DFT results

When Pb2Si11C in Imm2, orthorhombic is calculated with DFT (PBEsol), the average DOS within approximately ±0.4 eV of the Fermi level is 0.226 states/eV per atom.

We ran DFT (PBEsol) on Zr8Rh2FeNi in P4212, tetragonal and found that its average DOS within approximately ±0.4 eV of the Fermi level is 1.231 states/eV per atom.

When Pt10SnPb in Pmmm is calculated with DFT (PBEsol), the average DOS within approximately ±0.4 eV of the Fermi level is 0.836 states/eV per atom, the shear modulus (VRH average) is 51.59 GPa, the Young's modulus (Voigt–Reuss–Hill average) is 144.2 GPa, the Poisson's ratio (Voigt–Reuss–Hill average) is 0.398, the polycrystalline longitudinal elastic wave velocity vl is 3.921 km/s and the S-wave velocity of the polycrystalline material is 1.617 km/s.

We ran r²SCAN+SOC on Ba3EuTi4O10 in I4/mmm and found that its average DOS within approximately ±0.4 eV of the Fermi level is 0.532 states/eV per atom, its maximum site-projected spin moment is 6.466 μB and its highest atom-resolved orbital moment mL in absolute value is 0.211 μB.

We ran hybrid DFT (HSE06) on Pt5Al3 in Pbam, orthorhombic and found that its average DOS within approximately ±0.4 eV of the Fermi level is 0.228 states/eV per atom.

When Ni4AgPdSn8 in C2/m (-3% biaxial strain in the (001) plane, other dimensions held) is calculated with DFT (PBEsol), the average DOS within approximately ±0.4 eV of the Fermi level is 0.323 states/eV per atom, the total energy per atom referenced to zero strain is 28.56 meV/atom and the average of the two in-plane principal stresses (tension taken as positive) is -8.580 GPa.

When CaCu2O3 in Pmmn (-0.5% biaxial strain in the (001) plane) is calculated with r²SCAN+D3(BJ)-ATM, the average DOS within approximately ±0.4 eV of the Fermi level is 0.274 states/eV per atom, the total energy per atom referenced to zero strain is 0.347 meV/atom and the average of the two in-plane principal stresses (tension taken as positive) is -1.008 GPa.

When LaY3Si4 in Cm (Cm order with 39% unlike pairs) is calculated with hybrid DFT (HSE06), the average DOS within approximately ±0.4 eV of the Fermi level is 0.501 states/eV per atom.

We ran BEEF-vdW on Ti3NbSi2 in Cmcm, orthorhombic and found that its average DOS within approximately ±0.4 eV of the Fermi level is 0.626 states/eV per atom.

We ran r²SCAN+rVV10 on GaBNSb in P3m1, trigonal and found that its average DOS within approximately ±0.4 eV of the Fermi level is 0.137 states/eV per atom.

When Ba2CoOsO6 in P4/mmm, tetragonal (33% unlike-species pairs, P4/mmm ordering) is calculated with hybrid DFT (HSE06), the average DOS within approximately ±0.4 eV of the Fermi level is 0.143 states/eV per atom, the spin polarisation of the electronic states near the Fermi level is 76.74 % and the maximum site-projected spin moment is 2.129 μB.

When Zr3NbMg2C2 in P-3m1, trigonal (0% unlike-species pairs, P3m1 ordering) is calculated with DFT (r2SCAN), the average DOS within approximately ±0.4 eV of the Fermi level is 0.642 states/eV per atom and the energy relative to the P3m1 ordering with 17% unlike pairs is 0.626 meV/atom.

When Cr2CN in P-6m2, hexagonal is calculated with TPSS, the average DOS within approximately ±0.4 eV of the Fermi level is 0.515 states/eV per atom.

When La2NiSn in Pnma, orthorhombic is calculated with DFT (r2SCAN), the average DOS within approximately ±0.4 eV of the Fermi level is 0.692 states/eV per atom.

When MgPd2Zn in Fm-3m is calculated with MS0 (remark: doubtful: the k-mesh, or the interpolation on it, may be too coarse), the average DOS within approximately ±0.4 eV of the Fermi level is 0.331 states/eV per atom.

We ran SOGGA on Mn2FeAl3 in P4/mmm, tetragonal ((001)-plane biaxial strain: -2%) and found that its average DOS within approximately ±0.4 eV of the Fermi level is 0.869 states/eV per atom and its maximum site-projected spin moment is 2.050 μB.

We ran BLYP on ZrNiGe in Pnma, orthorhombic and found that its average DOS within approximately ±0.4 eV of the Fermi level is 0.482 states/eV per atom.

We ran N12 on SnSb in Pmna, orthorhombic and found that its average DOS within approximately ±0.4 eV of the Fermi level is 0.485 states/eV per atom.

We ran DFT (LDA) on Sc3SnO2 in P63/mmc and found that its average DOS within approximately ±0.4 eV of the Fermi level is 0.488 states/eV per atom.

We ran DFT (PBEsol) on Mo16AgAu in C2/m (+1.6% uniaxial strain along [100]) and found that its average DOS within approximately ±0.4 eV of the Fermi level is 0.862 states/eV per atom, its total energy per atom referenced to zero strain is 1.232 meV/atom and its axial stress under uniaxial loading (tensile positive) is 1.627 GPa.

We ran hybrid DFT (HSE06) on Nb3SnS5Se3 in P3m1, trigonal (at 2 GPa) and found that its average DOS within approximately ±0.4 eV of the Fermi level is 0.379 states/eV per atom.

When Zr2Ti2Ru3N7 in R3m, rhombohedral ((0001)-plane biaxial strain: -1%) is calculated with DFT (r2SCAN), the average DOS within approximately ±0.4 eV of the Fermi level is 0.322 states/eV per atom, the total energy per atom referenced to zero strain is 3.551 meV/atom and the average of the two in-plane principal stresses (tension taken as positive) is -5.175 GPa.

When V12Cu3Ni in I4/mmm, tetragonal is calculated with HSE12s, the average DOS within approximately ±0.4 eV of the Fermi level is 0.809 states/eV per atom.

We ran DFT (r2SCAN) on VCrFe4Pt18 in I4/mmm, tetragonal ((001)-plane biaxial strain: -1.6%) (remark: not the ground state) and found that its average DOS within approximately ±0.4 eV of the Fermi level is 0.788 states/eV per atom, its spin polarisation of the electronic states near the Fermi level is -2.25 %, its maximum site-projected spin moment is 3.597 μB, its total energy per atom referenced to zero strain is 8.037 meV/atom and its average of the two in-plane principal stresses (tension taken as positive) is -5.744 GPa.